Simulation summary

At the LDA level, the (111) surface of cubic BaF2 (space group Fm-3m) (7.2 Å film) shows an E_vac − E_VBM of 7.5 eV.
At the PBEsol level, CuNiSeTe (space group R3m) shows an average volume per atom of 17 A^3/atom.